Computed values

Q: What does PBEsol give for Li replacing Si (LiSi) in niobium silicide (Nb3Si2) (space group P4/mbm, No. 127) (doped with 6.25% lithium)?
A: The DOS within ~0.4 eV of E_F is 0.544 states/eV per atom.

Task: estimate the DSH result for a neutral S-on-Pb antisite (SPb) (next to 4 S and 2 Se) in Pb4S3Se (space group Cmmm, No. 65) (32-atom host supercell).
Answer: theoretical largest spacing between adjacent energy levels near the Fermi level 0.749 eV and theoretical energy gap between occupied and unoccupied states 0.749 eV

Q: What does HSE06 give for a neutral vacancy on the Ga sublattice (VGa) (next to 1 N) in Ga3NP2 (space group Imm2, No. 44) (30-atom host supercell) (remark: doubtful: the k-mesh, or the interpolation on it, may be too coarse)?
A: The theoretical energy gap between occupied and unoccupied states is 0.100 eV.

Q: What does PET-OMat-S (machine-learned potential) give for Cu6AlSn intermetallic (space group P-6m2, No. 187)?
A: The mixing energy relative to Cu3Sn and Cu3Al in the P63/mmc structure is 25.71 meV atom⁻¹.

Task: estimate the PBEsol+DMFT result for Cr replacing Mn (CrMn) in B2Fe4MnP (space group Fmmm, No. 69) (sublattice concentration 1/4).
Answer: largest screened d-shell local moment in the paramagnetic phase 1.523 Bohr magnetons and maximum instantaneous local moment of a d shell 2.358 Bohr magnetons

Task: estimate the vdW-DF-cx result for the (001) surface plane of layered perovskite distrontium ruthenate (space group I4/mmm, No. 139) (6.3 Å thick).
Answer: DOS within ~0.2 eV of E_F 0.535 states/eV per atom

Task: estimate the BEEF-vdW result for the (110) surface plane of VPt4 intermetallic (space group I4/m, No. 87) (13.0 Å thick).
Answer: DOS within ~0.2 eV of E_F 1.248 states/eV per atom

Q: What does LDA give for the (11-20) surface plane of SiSn (space group P6_3mc, No. 186) (8.4 Å thick hydrogen-passivated film)?
A: The electron affinity χ is 3.3 eV.